Computed values

Formula & Space group & Method & Result \\
\hline
ZnAu$_{3}$Ag$_{7}$ & P3m1 & r2SCAN & average net Bader charge per Ag atom 0.04 e; average net Bader charge per Au atom -0.25 e; average net Bader charge per Zn atom 0.45 e \\
BiTlRb$_{2}$ & P2$_{1}$/m & r2SCAN+rVV10 & average net Bader charge per Rb atom 0.71 e; average net Bader charge per Tl atom -0.30 e; average net Bader charge per Bi atom -1.12 e \\
Mn$_{3}$Ni$_{3}$Te$_{2}$O$_{16}$ & Cm & r2SCAN+U & average net Bader charge per Ni atom 1.44 e; average net Bader charge per Mn atom 2.01 e; average net Bader charge per Te atom 3.39 e; average net Bader charge per O atom -1.07 e \\
Sn$_{2}$RhY$_{6}$ & P$\bar{6}$2m & r2SCAN & average net Bader charge per Y atom 1.33 e; average net Bader charge per Rh atom -3.27 e; average net Bader charge per Sn atom -2.35 e \\
AgCo$_{2}$Sc$_{4}$ & R$\bar{3}$m & r2SCAN & average net Bader charge per Sc atom 1.37 e; average net Bader charge per Co atom -2.02 e; average net Bader charge per Ag atom -1.44 e \\
Ir$_{2}$RhFe & P4/mmm & r2SCAN & average net Bader charge per Fe atom 0.73 e; average net Bader charge per Rh atom 0.11 e; average net Bader charge per Ir atom -0.42 e \\
VLiRb$_{2}$S$_{4}$ & Fddd & r2SCAN+rVV10 & average net Bader charge per Rb atom 0.84 e; average net Bader charge per Li atom 0.87 e; average net Bader charge per V atom 1.60 e; average net Bader charge per S atom -1.04 e \\
Al$_{2}$PtRh & P4/mmm & r2SCAN & average net Bader charge per Rh atom -1.99 e; average net Bader charge per Pt atom -2.23 e; average net Bader charge per Al atom 2.11 e \\
Rh$_{6}$MoV$_{3}$ & P2$_{1}$/m & r2SCAN & average net Bader charge per V atom 1.14 e; average net Bader charge per Mo atom 0.59 e; average net Bader charge per Rh atom -0.67 e \\
Ni$_{21}$Tm$_{2}$B$_{6}$ & Fm$\bar{3}$m & r2SCAN & average net Bader charge per Tm atom 1.50 e; average net Bader charge per Ni atom -0.06 e; average net Bader charge per B atom -0.31 e \\
In$_{2}$Hf$_{2}$C & R$\bar{3}$m & r2SCAN & average net Bader charge per Hf atom 1.61 e; average net Bader charge per In atom -0.46 e; average net Bader charge per C atom -2.31 e \\
La2RhPdGe4 & Amm2 & r2SCAN & average net Bader charge per La atom 1.56 e; average net Bader charge per Rh atom -0.91 e; average net Bader charge per Pd atom -0.85 e; average net Bader charge per Ge atom -0.34 e \\
AuCo$_{2}$Sc$_{5}$ & I4/mcm & r2SCAN & average net Bader charge per Sc atom 1.40 e; average net Bader charge per Co atom -2.05 e; average net Bader charge per Au atom -2.89 e \\
SnGeSe$_{3}$ & P$\bar{3}$1m & r2SCAN+rVV10 & average net Bader charge per Sn atom 1.04 e; average net Bader charge per Ge atom 0.75 e; average net Bader charge per Se atom -0.60 e \\
rammelsbergite (NiAs2) & Pnnm & r2SCAN & average net Bader charge per Ni atom 0.09 e; average net Bader charge per As atom -0.04 e \\
SnRh$_{2}$Y & I4/mmm & r2SCAN & average net Bader charge per Y atom 1.64 e; average net Bader charge per Rh atom -0.94 e; average net Bader charge per Sn atom 0.24 e \\
Ca2PtSi3 & P6/mmm & r2SCAN & average net Bader charge per Ca atom 1.43 e; average net Bader charge per Pt atom -1.81 e; average net Bader charge per Si atom -0.35 e \\
Zn$_{3}$Mo$_{4}$Zr$_{2}$C$_{3}$ & C2/c & r2SCAN & average net Bader charge per Zr atom 1.63 e; average net Bader charge per Mo atom 0.74 e; average net Bader charge per Zn atom -0.45 e; average net Bader charge per C atom -1.62 e \\
CaNiMoO$_{9}$P$_{2}$ & Pnma & r2SCAN+U & average net Bader charge per Ca atom 1.69 e; average net Bader charge per Ni atom 1.40 e; average net Bader charge per Mo atom 2.40 e; average net Bader charge per P atom 3.89 e; average net Bader charge per O atom -1.47 e \\
V3Rh & Immm & r2SCAN & average net Bader charge per V atom 0.51 e; average net Bader charge per Rh atom -1.53 e \\
AuGa5Te8 & C2 & r2SCAN+rVV10 & average net Bader charge per Au atom -0.30 e; average net Bader charge per Ga atom 0.67 e; average net Bader charge per Te atom -0.38 e \\
VCeI$_{6}$ & P$\bar{3}$1m & r2SCAN+U+rVV10 & average net Bader charge per Ce atom 1.82 e; average net Bader charge per V atom 1.25 e; average net Bader charge per I atom -0.51 e \\
HgCu$_{2}$I$_{3}$Br & Cm & r2SCAN+rVV10 & average net Bader charge per Cu atom 0.43 e; average net Bader charge per Hg atom 0.46 e; average net Bader charge per I atom -0.27 e; average net Bader charge per Br atom -0.49 e \\
NaYW2O8 & I-4 & r2SCAN & average net Bader charge per Na atom 0.90 e; average net Bader charge per Y atom 2.35 e; average net Bader charge per W atom 3.01 e; average net Bader charge per O atom -1.16 e \\
C$_{10}$H$_{14}$N$_{8}$O$_{2}$ & P$\bar{1}$ & r2SCAN+rVV10 & average net Bader charge per C atom 0.70 e; average net Bader charge per H atom 0.36 e; average net Bader charge per O atom -1.25 e; average net Bader charge per N atom -1.19 e \\
Pd$_{3}$Nb$_{12}$Ta & Pmmm & r2SCAN & average net Bader charge per Ta atom -0.51 e; average net Bader charge per Nb atom 0.44 e; average net Bader charge per Pd atom -1.60 e \\
Zn$_{4}$Pd$_{2}$Mg$_{3}$ & C2/m & r2SCAN & average net Bader charge per Mg atom 1.55 e; average net Bader charge per Pd atom -1.51 e; average net Bader charge per Zn atom -0.40 e \\
Mn$_{4}$ZnAgSe$_{8}$ & F$\bar{4}$3m & r2SCAN & average net Bader charge per Ag atom 0.34 e; average net Bader charge per Zn atom 0.82 e; average net Bader charge per Mn atom 1.20 e; average net Bader charge per Se atom -0.75 e \\
InZn$_{2}$Ag$_{8}$ & C2/m & r2SCAN & average net Bader charge per Ag atom -0.13 e; average net Bader charge per Zn atom 0.30 e; average net Bader charge per In atom 0.45 e \\
CdHgS$_{2}$ & P$\bar{4}$m2 & r2SCAN+rVV10 & average net Bader charge per Hg atom 0.59 e; average net Bader charge per Cd atom 0.93 e; average net Bader charge per S atom -0.76 e \\
V2Rh3Si & Cmmm & r2SCAN & average net Bader charge per V atom 1.10 e; average net Bader charge per Rh atom -0.96 e; average net Bader charge per Si atom 0.68 e \\
CaSrO$_{2}$ & R$\bar{3}$m & r2SCAN & average net Bader charge per Sr atom 1.51 e; average net Bader charge per Ca atom 1.54 e; average net Bader charge per O atom -1.53 e \\